With r2SCAN on HSE06 geometries, we obtain for Ta on Zr's site next to interstitial H in monoclinic ZrO2 (space group P21/c) (charge -1, spin 1/2, about C1 symmetry, nucleus: Zr with 7 O at 2.07 to 2.26 Å, 3.53 Å from the atom with the most spin) (remark: hardly checked against measurements for such a metal; the isotropic part is numerically unsure by about 3 MHz; the isotropic part lacks core polarization; in a test radical the isotropic part was over 25% off the all-electron value) a ⁹¹Zr Fermi contact term A_iso of -4.44 MHz.